Calculated properties

We ran HSE on Co3Ni3In2 (space group Fmmm) (remark: doubtful: it includes the strain energy of another functional's geometry) and found that its formation energy referenced to the Pm3̄m phases of Ni₃In and Co₃In is 33.05 meV atom⁻¹. We ran SevenNet-0 (machine-learned potential) on Co₅NiIn₂ intermetallic (space group #139) (remark: doubtful: the cell and its end members may not have kept one structure) and found that its formation energy referenced to the Pm3̄m phases of Ni₃In and Co₃In is 4.484 meV atom⁻¹.